First-principles data

InN in R3m by DFT (r2SCAN) => formation enthalpy -0.09 eV atom⁻¹; vs expt.: InN (P63mc): formation enthalpy -4.8 kcal/mol (298 K)
TaOsSb3 in P-4c2 by DFT (r2SCAN) => formation enthalpy 0.17 eV atom⁻¹
stannite Cu2CdGeSe4 in I-42m by hybrid DFT (HSE06) => formation enthalpy -0.47 eV atom⁻¹
rock-salt RaO by DFT (r2SCAN) => formation enthalpy -2.53 eV atom⁻¹
SrIn2AsP in Pnma by r2SCAN+rVV10 => formation enthalpy -0.79 eV atom⁻¹
Ti3AlB8 in P6/mmm by DFT (r2SCAN) => formation enthalpy -0.82 eV atom⁻¹
Rb2AgVSe4 in Fddd by r2SCAN+rVV10 => formation enthalpy -1.01 eV atom⁻¹
AlOF in P-6m2 by DFT (r2SCAN) => formation enthalpy -3.44 eV atom⁻¹
NiSi5P4 in P21 by DFT (r2SCAN) => formation enthalpy -0.22 eV atom⁻¹
GeTe in P6_3mc by r2SCAN+rVV10 => formation enthalpy -0.02 eV atom⁻¹; vs expt.: GeTe (R3m): formation enthalpy -32.64 kJ/mol (298 K)
Cu2ZnPtO4 in Cmmm by r2SCANh => formation enthalpy -0.94 eV atom⁻¹
Y2Sc2Zr2BeB11 in P-6m2 by DFT (r2SCAN) => formation enthalpy -0.76 eV atom⁻¹